{"compound": "trigonal RbCoBiCl6", "space_group": "No. 149", "system": "spins ferromagnetic", "method": "vdW-DF", "remark": "doubtful: it relaxed to a cell whose proportions differ from the given one's by over 8%", "net magnetization [Bohr magnetons per atom]": 0.33}
{"compound": "K3SbO4", "space_group": "P-43n", "method": "HSE06 hybrid DFT", "calculated lowest direct bandgap [eV]": 4.471}
{"compound": "Zr8FeCoZn2", "space_group": "I4/mmm", "method": "DFT (PBEsol)", "C13 [GPa]": 94.85, "C33 [GPa]": 146.6, "C44 [GPa]": 52.31, "highest spin magnetic moment among all atomic sites [μ_B]": 0.844, "VRH Poisson's ratio": 0.330, "longitudinal sound speed in the polycrystalline material [km/s]": 4.956}
{"compound": "monoclinic Cu2CdSnSe3Te", "space_group": "No. 8", "method": "DFT (PBEsol)", "atomic volume [A^3/atom]": 25.3}
{"compound": "rhombohedral PtAg", "space_group": "No. 166", "system": "at 7.5 GPa", "method": "OFR2", "density of electronic states g(E) within roughly 0.2 eV on either side of the Fermi level [states/eV per atom]": 0.652, "mean Fermi speed [10⁵ m/s]": 5.510}
{"compound": "PtNi7", "space_group": "P-6m2", "method": "r2SCAN+rVV10", "density of electronic states g(E) within roughly 0.2 eV on either side of the Fermi level [states/eV per atom]": 1.435, "near-E_F spin polarization [%]": -78.95, "highest spin magnetic moment among all atomic sites [μ_B]": 0.823}
{"compound": "cubic TiCu7", "space_group": "No. 225", "method": "r2SCAN meta-GGA", "heat of formation [eV per atom]": 0.09}
{"compound": "Au2Ni2SnBi", "space_group": "Cmcm", "method": "PET-OMat-S (machine-learned potential)", "atomic volume [A^3/atom]": 18.9}
{"compound": "rhombohedral NiAu2Sn4", "space_group": "No. 166", "system": "on the lattice of PdAu2Sn4", "method": "DFT-LDA", "density of electronic states g(E) within roughly 0.2 eV on either side of the Fermi level [states/eV per atom]": 0.484}
{"compound": "monoclinic ordered Hf0.5Ti0.5SnS4", "space_group": "No. 12", "method": "HSE06 hybrid DFT", "atomic volume [A^3/atom]": 22.6}
{"compound": "CoI3", "space_group": "C2/m", "method": "SCAN+rVV10", "calculated lowest direct bandgap [eV]": 1.110}
{"compound": "orthorhombic IrTl2BiO8", "space_group": "No. 65", "method": "rSCAN", "density of electronic states g(E) within roughly 0.4 eV on either side of the Fermi level [states/eV per atom]": 0.134, "near-E_F spin polarization [%]": 32.22, "highest spin magnetic moment among all atomic sites [μ_B]": 1.101}
{"compound": "ScInAl2O6", "space_group": "Cm", "method": "DFT (PBEsol)", "remark": "without LO-TO splitting", "top zone-centre optical mode [cm⁻¹]": 782}
{"compound": "tetragonal Au7Li", "space_group": "No. 139", "system": "on the lattice of Au7Cu", "method": "r2SCAN meta-GGA", "remark": "doubtful", "density of electronic states g(E) within roughly 0.2 eV on either side of the Fermi level [states/eV per atom]": 0.253}
{"compound": "monoclinic ordered ZnS0.4Se0.2Te0.4", "space_group": "No. 8", "method": "Stillinger-Weber (force field)", "Hill-averaged shear modulus G_H [GPa]": 32.85, "polycrystalline Young's modulus (Hill) [GPa]": 87.49, "VRH Poisson's ratio": 0.332, "longitudinal sound speed in the polycrystalline material [km/s]": 5.092, "transverse elastic wave velocity in the polycrystal [km/s]": 2.555, "Debye temperature from elastic constants [K]": 296.1}
{"compound": "hanawaltite (Hg7O3Cl2)", "system": "+1% biaxial strain in the (001) plane", "method": "HSE06 hybrid DFT", "remark": "without LO-TO splitting", "top zone-centre optical mode [cm⁻¹]": 569}